Calculated properties

AuCuZn2(100) surface (Pmmn, #59), 4.4 Å thick film / r²SCAN+D3(BJ)-ATM (remark: doubtful: it includes the strain energy of another functional's geometry) / γ_surf 1.14 J/m²
MnTiVS4 (Cm), (010) surface, 8.1 Å film / DFT (r2SCAN) (remark: doubtful) / γ_surf 0.73 J/m²
gallium-III(101) surface (I4/mmm, #139), 9.5 Å thick film / hybrid DFT (HSE06) (remark: doubtful: it includes the strain energy of another functional's geometry) / γ_surf 0.48 J/m²; vs experiment: Ga (Cmce): mean surface energy = 0.77 J/m² (293 K)
RbLi2BiCl6(11-20) surface (R-3, #148), 9.9 Å thick film / vdW-DF-cx / γ_surf 0.34 J/m²
cesium silver iron chloride(110) surface (Fm-3m, #225), 7.1 Å thick film / DFT (r2SCAN) (remark: not the ground state) / γ_surf 0.23 J/m²
PrAl2Si2 (P-3m1), (10-11) surface, 6.4 Å film / BEEF-vdW (remark: doubtful: it includes the strain energy of another functional's geometry) / γ_surf 0.88 J/m²
CaVGe3(10-10) surface (P63/mmc, #194), 21.3 Å thick film / PET-OMAD-S (machine-learned potential) / γ_surf 0.92 J/m²
Sr2YSbO6 (P21/c), (010) surface, 11.7 Å film / DFT (r2SCAN) / γ_surf 1.38 J/m²
ZrSbSe(100) surface (Immm, #71), 5.6 Å thick film / DFT (LDA) (remark: doubtful: it includes the strain energy of another functional's geometry) / γ_surf 1.22 J/m²
L12 Fe3Ni(111) surface (Pm-3m, #221), 4.0 Å thick film / optB86b-vdW (remark: doubtful: it includes the strain energy of another functional's geometry) / γ_surf 2.54 J/m²
SrRhSn(100) surface (P4/nmm, #129), 13.4 Å thick film / MS-PBEl (remark: doubtful: it includes the strain energy of another functional's geometry) / γ_surf 0.67 J/m²
Ag2Cu5(100) surface (I4/mmm, #139), 6.9 Å thick film / hybrid DFT (HSE06) (remark: doubtful: it includes the strain energy of another functional's geometry) / γ_surf 1.21 J/m²
Sr2SiO4 (P21/m), (010) surface, 14.2 Å film / rigid-ion Morse (force field) / γ_surf 0.63 J/m²
Hf6C5O (C2/m), (010) surface, 4.9 Å film / hybrid DFT (HSE06) (remark: doubtful: it includes the strain energy of another functional's geometry) / γ_surf 4.53 J/m²
Hf5TaRu6(001) surface (Immm, #71), 20.3 Å thick film / PET-MAD-S 1.6 (machine-learned potential) / γ_surf 2.33 J/m²
Ru2IrCo4(11-20) surface (R3m, #160), 5.2 Å thick film / DFT-PBEsol / γ_surf 2.93 J/m²
SrInN(100) surface (P4/nmm, #129), 9.6 Å thick film / vdW-DF2 (remark: doubtful: it includes the strain energy of another functional's geometry) / γ_surf 0.79 J/m²
hexagonal Ti3Sn(10-11) surface, 6.9 Å thick film / SevenNet-l3i5 (machine-learned potential) / γ_surf 1.40 J/m²
TaAu5(10-10) surface (P-62m, #189), 8.5 Å thick film / DFT-PBEsol / γ_surf 1.51 J/m²
Zr3NbGa2C2(11-20) surface (P3m1, #156), 4.9 Å thick film / DFT (r2SCAN) / γ_surf 2.13 J/m²
Cd2SSe (I-42d), (110) surface, 4.2 Å film / DFT-PBEsol / γ_surf 0.32 J/m²
La3Pt2NiSn3(10-10) surface (P-62m, #189), 19.7 Å thick film / DFT (r2SCAN) / γ_surf 1.11 J/m²
HfPd4Zn5(110) surface (P4/mmm, #123), 6.5 Å thick film / DFT-PBEsol / γ_surf 1.48 J/m²
V2W7(10-10) surface (P-3m1, #164), 7.6 Å thick film / PET-MAD-S 1.6 (machine-learned potential) / γ_surf 3.77 J/m²
MnFe2Ni3(110) surface (Amm2, #38), 6.1 Å thick film / DFT (r2SCAN) / γ_surf 2.30 J/m²
PtBi2Se(11-20) surface (R-3m, #166), 5.9 Å thick film / TM (remark: doubtful: it includes the strain energy of another functional's geometry) / γ_surf 0.69 J/m²
Si7C(100) surface (I-42m, #121), 7.8 Å thick film / hybrid DFT (HSE06) (remark: doubtful: it includes the strain energy of another functional's geometry) / γ_surf 1.87 J/m²
Ag4Cu(110) surface (P4/mmm, #123), 8.0 Å thick film / r²SCAN+rVV10 / γ_surf 1.35 J/m²
K3NiO2(100) surface (P42/mnm, #136), 9.0 Å thick film / DFT (r2SCAN) / γ_surf 0.58 J/m²
Sc2NiAl(110) surface (P4/mmm, #123), 4.5 Å thick film / DFT (r2SCAN) / γ_surf 1.45 J/m²
δ′-dititanium nitride(101) surface, 11.2 Å thick film / DFT (r2SCAN) / γ_surf 2.62 J/m²
TiTa6Nb2(10-10) surface (P-3m1, #164), 8.0 Å thick film / hybrid DFT (HSE06) (remark: doubtful: it includes the strain energy of another functional's geometry) / γ_surf 2.79 J/m²